GaBr2I [P63/mmc] by r2SCAN meta-GGA → volume 40.5 Å^3/atom
Nd2MnReSn2 [P-4m2] by PET-OMat-S (machine-learned potential) → B0 76 GPa
Sr5Bi2OTe [P4/mmm] by SevenNet-0 (machine-learned potential) → volume 33.9 Å^3/atom
BaMgAg2As2O8 [P-3] by r2SCAN meta-GGA → elastic tensor component C33 121.5 GPa, elastic tensor component C44 34.08 GPa, Poisson's ratio (Voigt–Reuss–Hill average) 0.314, polycrystalline longitudinal sound velocity 4.990 km/s, polycrystalline shear wave velocity 2.601 km/s, Debye temperature derived from elastic moduli 363.4 K
KAsSeTe [R3m] by HSE06 hybrid DFT → theoretical band gap 1.32 eV
C10H8 [P2_1/c], under 0.5 GPa pressure by r2SCAN+D3(BJ) (remark: without LO-TO splitting) → maximum zone-center phonon frequency (no LO-TO splitting) 3198 cm^-1
TiCuSiP [P4/nmm], on the lattice of ZrCuSiP by r2SCAN meta-GGA → average nearest-neighbor distance 2.543 Å, mean Ti-site bond distance (CN = 12) 2.889 Å
Pb2FeTaO6 [P4/mmm] by GGA-PBEsol (remark: not the ground state) → net magnetic moment μ 0.38 Bohr magnetons per atom
HfZr2TiO8 [C222], -3% biaxial strain in the (010) plane by evGW@r2SCAN → theoretical lowest direct bandgap 6.392 eV
NbV2CrN4 [Cmmm] by PBEsol+DMFT → largest long-lived d-shell local moment in the paramagnetic state 2.090 μ_B, largest instantaneous d-shell moment m_inst 2.558 μ_B
NaCl3 [R-3m] by r2SCAN meta-GGA → theoretical lowest direct bandgap 2.611 eV
hR24-WB3 by GGA-PBEsol → volume 9.1 Å^3/atom
Cd4ZnS5 [R3m], (0001)-plane biaxial strain: +2.4% by r2SCAN meta-GGA → unit cell dimension a 4.179 Å, cell parameter along the c axis 49.41 Å, density ρ 4.502 g/cm3, average nearest-neighbor distance 2.498 Å, min. Cd–1NN distance 2.547 Å, longest Cd–X distance (X = first-shell neighbor) 2.555 Å
chalcopyrite MgSiP2 [I-42d], +1% uniaxial strain along [100] by HSE06 hybrid DFT → theoretical lowest direct bandgap 1.960 eV, directional harmonic mean hole mass ⟨1/mh*⟩⁻¹ 0.353 m₀, median energy of optical excitations 5.616 eV, E_strained − E_unstrained 0.518 meV/atom, axial stress under uniaxial loading (tensile positive) 0.821 GPa [experiment: unstrained MgSiP2 (chalcopyrite, I-42d): band gap 2.03 eV (298 K, pseudodirect, E perpendicular to c, photoconductivity)]
Ir3CuAl6 [P3m1], on the lattice of Ni3CuAl6 by GGA-PBEsol → mean density of states in a window of roughly ±0.2 eV centred on EF 0.376 states/eV per atom
InTe2 [P-3m1] by GGA-PBEsol → volume 29.4 Å^3/atom